crystal, space group, case, functional, remark, result
orthorhombic LaSbS2F2, Pmn2_1, "(001) in-plane biaxial strain of +2.25%, no out-of-plane cell relaxation", r²SCAN, doubtful: two programs disagree under PBEsol, shortest La–X distance (X in the first shell) 2.362 angstrom
monoclinic potassium lanthanum niobium oxide KLa2NbO6, C2/m, -, HSE, -, shortest La–X distance (X in the first shell) 2.352 angstrom; maximum distance from La to its first-shell neighbors 2.621 angstrom
monoclinic lanthanum scandium oxide LaSc5O9, Cm, -, r²SCAN, -, shortest La–X distance (X in the first shell) 2.279 angstrom; maximum distance from La to its first-shell neighbors 2.571 angstrom
NaLa2TaO6, P21/c, -, r²SCAN, -, shortest La–X distance (X in the first shell) 2.372 angstrom; maximum distance from La to its first-shell neighbors 2.826 angstrom
monoclinic lanthanum gold sulfide LaAuS2, P2_1/m, -, GGA-PBEsol, -, shortest La–X distance (X in the first shell) 2.861 angstrom; maximum distance from La to its first-shell neighbors 2.883 angstrom
monoclinic LaBiO2Se, P2_1/m, -, r²SCAN, -, shortest La–X distance (X in the first shell) 2.400 angstrom; maximum distance from La to its first-shell neighbors 2.423 angstrom